DFT results

clean (0001) facet of α-phase Al2O3, ordered monolayer of the phosphonic acid C12H11O3P (R-PO(OH)2 → RPO3H* + H*, R = biphenyl-4-yl, H* on a surface anion), 2-molecule cell, 5.11 molecules/nm² by rev-vdW-DF2 (remark: this kind of calculation missed its lab check; such tilts were far too large; protons moved, so the layer isn't quite the equation's product; includes a rearrangement of the surface) => average tilt of the tails away from the perpendicular to the surface 1.5 °
InGaZnO4 (amorphous, quench rate = 3 K/ps), Ga atom (bonded to 4 O; 2.10 Å from the defect) at an O vacancy holding one H (charge +1; as H on metal; the missing O was bonded to 1 In, 1 Ga and 1 Zn; nearest metals In at 1.7 Å, Ga at 2.1 Å, Zn at 2.2 Å, Zn at 2.8 Å and Ga at 3.0 Å) by DFT (r2SCAN) (remark: not checked against measurements; a learned potential made the glass; without the cell's charged background, about 0.2 eV higher per unit of positive charge; with the core hole its sign may differ) => initial-state Ga 1s core-level shift (CLS) from the mean Ga binding energy in the defect-free film 0.00 eV, initial-state chemical shift of the Ga 1s XPS binding energy from the same atom's defect-free value -0.20 eV
cyclo[C(CHCH3)CHCHCHCHCH]* + * → cyclo[C(CHCH2)CHCHCHCHCH]* + H* over Mo(111) by harmonic transition-state theory on optB88-vdW//rev-vdW-DF2 (remark: the same calculation in rev-vdW-DF2 missed its lab check on barriers) => log10 k_fwd (s⁻¹) at 200 °C 10.0, log10 k_fwd (s⁻¹) at 300 °C 10.5, log10 k_fwd (s⁻¹) at 400 °C 11.0, lg(k_rev/s⁻¹) at 300 °C, site-normalised, unit coverages 6.2
diamond-cubic Ge, B at a substitutional site (BGe), experimental lattice constants, q = -1 by DFT (r2SCAN) => ⟨q_Bader⟩ over 4 Ge atoms at 2.1 Å from the defect centre 0.12 e, ⟨q_Bader⟩ over 11 Ge atoms at 3.9 Å from the defect centre -0.01 e, ⟨q_Bader⟩ over 4 Ge atoms at 4.7 Å from the defect centre -0.01 e
aqueous cleavage of the Ga-N bond of [Ga(OH)3-NH2]⁻ (a cluster model of GaN in an alkali) by H2O2 (keeping its O-O bond), microsolvated by 3 extra waters, 1 mol/L etchant, metal binds the entering ligand first by r2SCAN-D4/SMD//B3LYP-D4 (remark: this method missed its lab check; the change with temperature is unreliable; the metal has fewer neighbors than in many solids, so may react far more easily than its film; the metal may hold too few waters; ωB97M-V's barriers on metals are below measured ones) => log10(k_Eyring/s⁻¹) per bond at 80 °C with 1 mol/L etchant 8.4
an isolated pair of neutral Sn and Bi atoms, lowest electronic state found, relative to the separate atoms by scalar-relativistic PBE0 (remark: not checked against measurements) => two-body interaction energy at 0.9 Å separation 576.9 eV, two-body interaction energy at 1 Å separation 366.2 eV, two-body interaction energy at 1.1 Å separation 233.7 eV
vacuum-separated HfO2 (011) slab containing 8 cation layers and constructed from the monoclinic structure (space group P21/c), 1 substitutional (NH)_O per 37 Å² of each surface by r2SCAN+rVV10 (remark: not checked against measurements; sensitive to the arrangement of H; the k-mesh can miss a band edge) => bulk-referenced electron affinity (average of the two surfaces) 1.85 eV
polar orthorhombic ZrO2 (space group 29) with cation-site Y at 6.25% and compensating O vacancies on 1.56% of the O sublattice, (111) thin film under -1% biaxial strain, one quasirandom Zr30Y2O63 supercell by DFT-PBEsol (remark: not checked against measurements) => orientationally averaged static dielectric constant, clamped cell 25.8, through-thickness static dielectric constant at fixed strain 26.0, direction-averaged optical permittivity 5.42, ε_11^S (static, a = long axis) 21.8, ε_22(0), electronic plus ionic, at fixed strain 27.3, static dielectric tensor component ε_33 at fixed strain, with 3 along the polar axis c 28.3
methylated amorphous SiO2 (a model of SiOCH), with 2.8 Si-CH3 and 1.4 OH per nm², reaction Ru(tmm)(CO)3 → Ru(tmm)(CO)2* + CO (Ru(tmm)(CO)3 = tricarbonyl(trimethylenemethane)ruthenium) at a full inhibitor layer of butyl(dimethylamino)dimethylsilane (bound by SiMe2(nBu)(NMe2) + H* → SiC6H15* + C2H7N; 0.7 per nm²), 1.45 nm² cell, gas at 10 Pa by transition-state theory on r2SCAN+rVV10 (remark: not checked against measurements; from a constrained structure, not a true saddle; one patch of a glass that a learned potential made; the slab may have a lower form; with estimated vibrations) => Arrhenius activation energy for reaction from the adsorbed state (250 °C) 2.00 eV, base-10 logarithm of the Arrhenius A factor for reaction from the adsorbed precursor state in s⁻¹ at 250 °C 13.1, log10 of the forward rate constant from the adsorbed state (s⁻¹) at 250 °C -6.2, log10 of the backward rate constant (s⁻¹) at 250 °C 12.5, lg of the reactive collision probability at the surface at 250 °C -19.3
wurtzite GaN with Zn on 16.7% of the cation sites and Nb on 8.33% of the cation sites, stress-free, one quasi-random Ga36Zn8Nb4N48 cell, uniform polarization reversal through the layered hexagonal structure by r2SCAN+rVV10 (remark: this method missed its lab check; real films switch at far lower fields) => theoretical intrinsic coercivity from the steepest slope of the polarization-reversal path, forward 33.1 MV/cm, intrinsic coercive field for backward switching, from the steepest slope of the energy path 32.0 MV/cm
AlN(0001), with NH2 on three in four of the top Al atoms and NH3 on the rest, carrying the product of N-H* + Ru(EtCp)2 → N-Ru(EtCp)* + EtCpH, H2 adsorbed, 1.00 nm² supercell by optB88-vdW//r2SCAN+rVV10 (remark: not checked against measurements; the polar slab has an unscreened field; the precursor's own reaction is doubtful; the reference surface relaxed to a lower form) => non-dissociative adsorption energy (negative if bound) -0.10 eV
the reaction MoOCl4* + SiCl3* → MoOCl3* + SiCl4* on Si-terminated hexagonal MoSi2(10-11) by harmonic transition-state theory on RPBE//rev-vdW-DF2 (remark: further bonds break past the saddle) => 200 °C forward rate constant per site at unit coverages, log10(k/s⁻¹) 3.1, 300 °C forward rate constant per site at unit coverages, log10(k/s⁻¹) 4.9, 400 °C forward rate constant per site at unit coverages, log10(k/s⁻¹) 6.2, lg(k_rev/s⁻¹) at 300 °C, site-normalised, unit coverages 0.1
interstitially incorporated Y in amorphous TiN, optimized from starting points in the largest free-volume pockets, avg. over sites by DFT (r2SCAN) (remark: a learned potential made the glass) => q_Bader(Y) at the lowest-barrier saddle point 1.81 e, Bader atomic volume of Y at the saddle point of the lowest-barrier jump 14.4 Å3, on-site magnetic moment of yttrium at the saddle point of the lowest-activation-energy hop 0.0 μB, d_NN(Y) at the saddle point of the lowest-barrier hop 2.23 Å
Ag in Fm-3m, migration of a substitutional Hf impurity atom into a neighboring V_Ag, jump distance 2.9 Å, fractional displacement (0, 0.5, 0.5) by DFT-PBEsol (remark: not checked against measurements) => migration barrier 0.72 eV
CH2CHCHCH2O* on Ru(10-15) by optB88-vdW//rev-vdW-DF2 (remark: the same calculation in rev-vdW-DF2 missed its lab check) => formation energy referenced to gas-phase CH4, H2O and H2 1.99 eV
neighbouring Se vacancies within a single Se atomic plane of free-standing monolayer 1T-PtSe2 by hybrid DFT (HSE06) (remark: such values missed their lab check) => trap level E_t − E_v (1+/0) 0.51 eV, trap depth E_c − E_t (1+/0) 1.47 eV, ε(+1/0) − E_vac -5.63 eV, trap level E_t − E_v (0/1−) 1.47 eV, trap depth E_c − E_t (0/1−) 0.50 eV, ε(0/-1) − E_vac -4.66 eV
amorphous InGaZnO_x (In/Ga/Zn molar ratio 5/1/3), Zn atom (bonded to 4 O; to 5 O without the defect; 2.51 Å from the defect) at an O vacancy (charge 0; the missing O was bonded to 2 In, 1 Ga and 1 Zn; nearest metals Ga at 1.8 Å, In at 2.1 Å, In at 2.1 Å, Zn at 2.5 Å and Ga at 3.5 Å) by DFT (r2SCAN) (remark: not checked against measurements; a learned potential made the glass; with the core hole its sign may differ) => initial-state Zn 1s core-level shift (CLS) from the mean Zn binding energy in the defect-free film 0.31 eV, initial-state chemical shift of the Zn 1s XPS binding energy from the same atom's defect-free value 0.28 eV
Si(100)-(2×1), with one H on each dimer atom, reaction Si2H6 → SiH2(SiH3)* + H* (opening one of the surface's Si-Si bonds), 1.18 nm² cell by r2SCAN+rVV10 => length of the new Si-Si bond in the product 2.35 Å, length of the new H-Si bond in the product 1.49 Å
the gas-phase ligand exchange SiH2I2 + Al(CH3)3 → SiHI2CH3 + AlH(CH3)2 by PBE0-D3(BJ)//ωB97X-D3(BJ) (remark: not checked against measurements) => enthalpy of reaction at 298 K -13.0 kJ/mol
aqueous [B(OH)3-OH]⁻, before the bond indicated by the dash is attacked by B3LYP-D4/C-PCM => B-O bond distance (bond to the leaving group) 1.480 Å
amorphous InGaZnO_x (In/Ga/Zn molar ratio 3/1/1), O atom (bonded to 1 In, 1 Ga and 2 Zn at 1.89 to 2.23 Å), pristine, quenched model 3 by DFT (r2SCAN) (remark: such values missed their lab check; a learned potential made the glass) => ¹⁷O quadrupole coupling C_Q (eQV_zz/h) -1.95 MHz, η (EFG) 0.80
an isolated pair of neutral B and Cu atoms, lowest electronic state found, head-on collision, by centre-of-mass energy by scalar-relativistic Hartree-Fock (remark: not checked against measurements) => apsis of the collision at 1000 eV 0.3216 Å, apsis of the collision at 3000 eV 0.1981 Å
vacuum-separated ZrO2 (-111) slab containing 6 cation layers and constructed from the monoclinic structure (space group P21/c), bare, doped with 1 Ge for Zr per 44 Å² cell, dopants in the second cation layer by r2SCAN on r2SCAN+rVV10 geometries (remark: the same calculation in r2SCAN+rVV10 missed its lab check) => segregation energy from the film's middle (negative if favorable) -0.036 eV per Ge
the reaction hfac* + NH3* → Hhfac* + NH2* on Ir(211), Hhfac: hexafluoroacetylacetone (enol), hfac: hexafluoroacetylacetonate by harmonic transition-state theory on r2SCAN+rVV10//rev-vdW-DF2 (remark: the same calculation in rev-vdW-DF2 missed its lab check on barriers) => lg(k_rev/s⁻¹) at 300 °C, site-normalised, unit coverages 0.6